Simulation summary

Crystal	Symmetry	Functional	Result
Sn4Cu3RuLa2	P-4m2, #115	DFT (r2SCAN)	plasma frequency 2.96 eV; rms Fermi velocity 4.44 ×10⁵ m/s; resistivity times mean free path 27.9 ×10⁻¹⁶ Ω m²; lowest plasma frequency 2.31 eV; highest plasma frequency 3.24 eV; resistivity times mean free path along best axis 24.9 ×10⁻¹⁶ Ω m²
Rb4Y3InO8	R-3m	DFT (r2SCAN)	electron effective mass 0.38 m_e